Calculated properties

Compound, Symmetry, System, Functional, Remark, Result
MgY₂F₈, "C2/m, #12", -, HISS, -, "calculated direct gap Eg,dir 10.76 eV"
CaFeIrP2, I-4m2, "(100) surface, 7.8 Å film", DFT-r2SCAN, "doubtful: the cells may differ in a second way, such as a distortion that only some of them made, so their differences needn't come from the stated change", work function φ 4.1 eV
SnGe₂(001) surface, "I4₁/amd, #141", H-capped slab of thickness 9.0 Å, DFT-HSE06, -, calculated E_gap 1.1 eV
YIrInGa4, P4/mmm, "neutral In-on-Ga antisite, 28-atom cell, from the pure elements", DFT-HSE06, doubtful: it includes the strain energy of another functional's geometry, defect formation energy 0.5 eV